Simulation summary

formula & symmetry & case & method & remark & result \\
\hline
2H-WSe2 & P63/mmc & Bi on Se's site & r²SCAN+rVV10 with HSE06 band edges & this method missed its lab check & highest stable charge 0.00 e; lowest stable charge -1 e \\
hexagonal Al3Y & P63/mmc, hexagonal & missing Y atom & r2SCAN & not checked against measurements; a lower path may exist & migration volume (in the basal plane) 6.4 Å³; magnitude of the saddle's imaginary frequency (in the basal plane) 2.6 THz \\
Si–O bond cleavage in Si(OSiH3)F2-OSiH3 (a cluster model of SiO2) by HCl in aqueous solution & - & associative reaction path, 1 M etchant as a preformed complex, 3 added explicit waters & ωB97M-V/SMD//B3LYP-D4 & this method missed its lab check & Gibbs energy of the reactant complex relative to the separated reactants (25 °C) 22.9 kJ/mol; Gibbs energy of the first transition state relative to the separated reactants (Si-O forms, 25 °C) 59.3 kJ/mol; Gibbs energy of the first intermediate relative to the separated reactants (adduct, 25 °C) 51.6 kJ/mol; Gibbs energy of the second transition state relative to the separated reactants (Si-Cl forms and H transfer, 25 °C) 88.6 kJ/mol; Gibbs energy of the second intermediate relative to the separated reactants (adduct, 25 °C) 75.4 kJ/mol; Gibbs energy of the third transition state relative to the separated reactants (Si-O breaks, 25 °C) 89.6 kJ/mol \\
SiH3 adsorbed on Si-terminated NiSi2(111) precovered with 3.3 acac per nm² & - & 1.54 nm² cell, acac: acetylacetonate & optB88-vdW//rev-vdW-DF2 & the same calculation in rev-vdW-DF2 missed its lab check on clean surfaces & formation energy (against SiH4(g) and H2(g)) -0.47 eV \\
gas-phase reaction SeH(SiMe3) → SeH + SiMe3 & - & - & a collision-limit estimate on ωB97M(2)//PBE0-D3(BJ) & not checked against measurements & log10 of an upper bound on the high-pressure rate constant in s⁻¹ (200 °C) -21.5; log10 of an upper bound on the high-pressure rate constant in s⁻¹ (300 °C) -14.8; log10 of an upper bound on the high-pressure rate constant in s⁻¹ (400 °C) -10.0 \\
N2H4 adsorbed on bare θ-TaN(0001), ending in Ta & - & coverage 1.12 per nm², reacted: split into 2 × NH2 (on Ta), 1 N-N bond opened & vdW-DF2 & the same calculation in r2SCAN+rVV10 missed its lab check; the surface is metastable, as it has a lower form; other products may be lower & reactive adsorption energy from the gas (negative if exothermic) -4.94 eV \\
diffusion of the Ir vacancy along the metastable form of the coincidence interface of IrAl(110) with O-terminated α-quartz SiO2(0001) & - & 10:6 heterointerface supercell, azimuthal angle 0°, misfit strain of 1.4% and -0.6% accommodated in SiO2 & RPBE & the same calculation in r2SCAN missed its lab check; an idealized interface; the clean interface may be only metastable & segregation energy from the same defect in bulk IrAl (negative if bound) -0.99 eV \\
bare Ru(0001) surface & - & N atom (in C6H14NSi; bonded to 2 C and Si) of reacted SiH3(NiPr2) (split into C6H14NSi (on Ru) and 3 × H (on Ru)), θ = 0.99 nm⁻² & r²SCAN ΔSCF on r²SCAN+rVV10 geometries & not checked against measurements; other products may be lower & core-level N 1s binding-energy shift (relative to N bonded to 2 C and Si in gaseous SiH3(NiPr2), after adding the adsorbate-free surface's work function) -0.80 eV; initial-state part of the N 1s shift (relative to N bonded to 2 C and Si in gaseous SiH3(NiPr2), after adding the adsorbate-free surface's work function) 1.52 eV; final-state (screening) part of the N 1s shift (relative to N bonded to 2 C and Si in gaseous SiH3(NiPr2), after adding the adsorbate-free surface's work function) -2.32 eV \\
H2O* on Si-terminated t-WSi2(112) & - & - & detailed balance with unit sticking on r²SCAN+rVV10//rev-vdW-DF2 & the same calculation in rev-vdW-DF2 missed its lab check on binding energies & log10 of the desorption rate constant in s⁻¹ (200 °C) 9.5; log10 of the desorption rate constant in s⁻¹ (300 °C) 10.4; log10 of the desorption rate constant in s⁻¹ (400 °C) 11.0 \\
single Mn atom on free-standing graphene with a six-atom vacancy (one ring removed) whose 6 edge atoms are substituted by O & - & at the saddle point for penetration through the sheet & r²SCAN+rVV10 & - & deformation energy of the sheet 1.32 eV \\
*BHF → *BF + *H over W(110) & - & - & harmonic transition-state theory on rev-vdW-DF2 & this method missed its lab check on barriers & log10 of the forward rate constant in s⁻¹ (200 °C) 12.1; log10 of the forward rate constant in s⁻¹ (300 °C) 12.2; log10 of the forward rate constant in s⁻¹ (400 °C) 12.3; log10 of the backward rate constant in s⁻¹ (300 °C, per site at unit coverages) 9.6 \\
SiO2/4H-SiC structure with polar interfaces & - & O atom (bonded to 1 C at 1.39 Å and 1 Si at 1.64 Å with an angle of 104°; bonded to the added C; 2.0 Å into the amorphous SiO2 from the interface at the C face (000-1) of 4H-SiC) at interstitial C (charge -1; spin moment 1 μB; 1.8 Å into the amorphous SiO2 from the interface at the C face (000-1) of 4H-SiC) in a stack & HSE06 ΔSCF & atoms' shifts narrowly missed their lab check; one small model of the interface; the mean of any spin-split line & core-level O 1s binding-energy shift (relative to the same atom without the defect) -0.72 eV \\
amorphous HfO2 with 6.7 OH per nm² & - & N atom (bonded to 2 C and Si, and to Hf of the surface) of intact adsorbed SiMe2(NMe2)2, coverage 0.84 per nm² & r²SCAN ΔSCF on r²SCAN+rVV10 geometries & its lab check passed, but had no case like this; one small patch, and a learned potential made the glass & core-level N 1s binding energy (from the vacuum level of the adsorbate-free surface, calibrated to one measured line) 403.31 eV \\
orthorhombic Rh5Si3 & Pbam, orthorhombic & r2SCAN-relaxed structure, c < a < b & PBEsol + Boltzmann transport with a constant mean free path & the same calculation in r2SCAN missed its lab check & apparent carrier density from the size of the mean Hall coefficient at 295 K 3.66 ×10²² cm⁻³; Hall mobility at 295 K per nm of mean free path 0.903 cm²/(V s) \\
B1 hafnium carbide & - & DFT-r2SCAN optimised crystal structure & PBEsol + Boltzmann transport with a constant relaxation time & the same calculation in r2SCAN missed its lab check on Hall coefficients for a constant mean free path; the mean Hall coefficient's sign depends on the scattering that is assumed & ordinary weak-field Hall coefficient at 295 K (negative if electron-like) -0.635 ×10⁻¹⁰ m³/C \\
5-layer stack of MoS2 in AbA BaB CbC BaB AbA stacking & - & atomic planes listed from the bottom, A/B/C for anions and a/b/c for cations & r²SCAN+rVV10 & - & spacing between the facing atomic planes of layers 1 and 2 (from the bottom) 3.117 Å; spacing between the facing atomic planes of layers 2 and 3 (from the bottom) 3.091 Å; spacing between the facing atomic planes of layers 3 and 4 (from the bottom) 3.091 Å; spacing between the facing atomic planes of layers 4 and 5 (from the bottom) 3.117 Å \\
carbon as an interstitial impurity at the asymmetric 35.4° Σ27 boundary (1 -4 1)∥(-11 -4 5) of bcc molybdenum & - & site at rank 50 of 67 in descending stability according to a machine-learned interatomic potential, solute atoms per area 0.79 nm⁻² & r2SCAN & - & shortest C-Mo distance 1.97 Å; Bader charge of the C solute -1.55 e; Voronoi volume of the C solute 9.3 Å³ \\
gas-phase oxidative addition Rh(C2H4)(acac) + SiH2Cl2 → RhH(SiHCl2)(C2H4)(acac) & - & acac: acetylacetonate & ωB97X-D3(BJ) & the bond is only partly broken in the product & Hirshfeld charge on the Rh in the product 0.30 e \\
CH3N(CH)CH2* dissociation into CH3NCH2* and CH* on the Al/Rh-terminated RhAl(110) surface & - & - & rev-vdW-DF2 & - & C-N distance in the transition state (breaking bond) 2.17 Å; magnitude of the transition state's imaginary frequency (rigid slab) 261 cm-1; net Bader charge on the adsorbate in the transition state -1.12 e; zero-point correction to the forward barrier -0.14 eV \\
gas-phase reaction CoCp(CO)(NMe3) → CoCp(NMe3) + CO & - & - & a collision-limit estimate on r²SCAN-D4//PBE0-D3(BJ) & not checked against measurements; a ground state's spin is unsure & log10 of an upper bound on the high-pressure rate constant in s⁻¹ (200 °C) -0.1; log10 of an upper bound on the high-pressure rate constant in s⁻¹ (300 °C) 3.0; log10 of an upper bound on the high-pressure rate constant in s⁻¹ (400 °C) 5.1 \\
cubic gallium arsenide & - & Al interstitial, q = +3, defect density 1×10²⁰ cm⁻³, without phonon-carrier scattering & HSE06 (partly with r²SCAN force constants) + T-matrix and Boltzmann transport & the same calculation in r2SCAN missed its lab check on dopants that give free carriers; the defect's scattering is probably a little low & lattice thermal conductivity at 300 K (free paths limited by boundaries to 20 nm) 5.09 W/(m K); lattice thermal conductivity at 300 K (free paths limited by boundaries to 100 nm) 9.69 W/(m K); lattice thermal conductivity at 300 K (free paths limited by boundaries to 1000 nm) 18.0 W/(m K) \\
O vacancy near the amorphous Al2O3/amorphous InGa3Zn2O8 interface & - & 0.4 Å into the amorphous Al2O3 from interface 2, total charge 0, reaction: among the atoms of the O vacancy + H2, a step that breaks Ga-H, Zn-O, Zn-O, O-Al and O-H and forms Ga-H, Zn-O, Zn-O, O-Al, Al-H, Al-O and Al-H & r²SCAN+rVV10 & one path at one site in one model; not checked against measurements & energy of the final state relative to the neutral site alone and H2 in the gas -0.23 eV \\
the reaction CH3C(CH2)NC(CH3)NCCH2* → CH2C(CH2)NC(CH3)NCCH2* + H* on Ni-terminated δ-Ni2Si(100) (axes b < a < c) & - & - & optB88-vdW//rev-vdW-DF2 & the same calculation in rev-vdW-DF2 missed its lab check & activation barrier from the adsorbed reactant 0.82 eV; energy of the transition state relative to the gas-phase reactant -2.61 eV \\
α-AlF3(01-12), six-coordinated site & - & ligand transfer F* + Hacac → acac* + HF, which hands acac to a top Al atom (originally bonded to 6 F), lateral cell area of 1.92 nm² & r²SCAN+rVV10 & this method missed its lab check on barriers; a lower path may exist; the barrier may be largely the molecule's release from another site & activation barrier (from the adsorbed state) 2.15 eV; transition-state energy (relative to the separated reactants) -0.26 eV; reverse barrier (from the adsorbed products) 2.12 eV \\
O vacancy near the amorphous Al2O3/amorphous In3GaZn2O8 interface & - & interface 2, depth 3.2 Å into a-Al2O3, 3 aluminum neighbors & HSE06 & one site in one model; shallow levels aren't counted; a nearby site is lower; a lower state of another sort isn't counted; a lower structure may be missing & stable charge across the gap of amorphous In3GaZn2O8 2 e \\
gaseous GeMeCl & - & name: chloro(methyl)germanium & PBE0-D3(BJ)//ωB97X-D3(BJ) & not checked against measurements & vertical ionization energy 9.01 eV; adiabatic ionization energy 8.67 eV; vertical electron affinity 0.86 eV; adiabatic electron affinity 1.04 eV; anion vertical detachment energy 1.18 eV \\
otherwise H-passivated Si(001)-2×1 surface with non-rebonded SB steps & - & reaction Br* + H* → HBr(g) (recombinative desorption) at two neighbouring atoms of a step's edge (Ge-Br and Ge-H), 4.73 nm² slab cell & r²SCAN+rVV10 & not checked against measurements; a state with two lone dangling bonds may have a lower, spin-polarized form & reaction energy (to the adsorbed products, before desorption) 2.39 eV \\
dissociation of adsorbed TaBr5 into TaBr4* and Br* on Al-terminated Al3Ta(110) & - & - & RPBE//rev-vdW-DF2 & the program warned about an electronic state & activation barrier from the adsorbed reactant 0.19 eV; energy of the transition state relative to the gas-phase reactant -0.73 eV \\
amorphous In-Zn oxide (In:Zn = 2:1) & - & O atom (bonded to 3 In and 1 Zn; 2.47 Å from the defect) at interstitial H (charge -1; as H on metal; nearest metals Zn at 1.7 Å, In at 2.0 Å, Zn at 2.7 Å, In at 2.8 Å and In at 3.2 Å) & HSE06 on r²SCAN geometries & such values missed their lab check; a learned potential made the glass; usually not the lowest form at this charge & quadrupole coupling C_Q of ¹⁷O 2.97 MHz \\
gaseous carbon dioxide (CO2) & - & O atom (bonded to C; one of 2 alike), gas phase, single molecule & r²SCAN+rVV10 & - & bond length O-C 1.16 Å \\
bare (010) surface of NiSi (space group Pnma, b < a and b < c) & - & C atom (in C3H5O; bonded to 3 H and C) of reacted EtCOOH (split into C3H5O (on Ni and Si) and OH (on Si)), θ = 0.89 nm⁻² & RPBE ΔSCF on r²SCAN+rVV10 geometries & its lab check passed, but had no case like this; the thin slab distorts; the surface is metastable, as it has a lower form; other products may be lower & core-level C 1s binding energy (from the Fermi level, calibrated to one measured line) 284.47 eV \\
F on O's site in amorphous InGaZnO4 of low density (4.75 g/cm³) & - & Fermi level at the conduction band minimum, against ½F2 and ½O2 & DD-PBE0 & a learned potential made the glass; not checked against measurements & standard deviation over sites of the formation energy (charge +1) 0.30 eV \\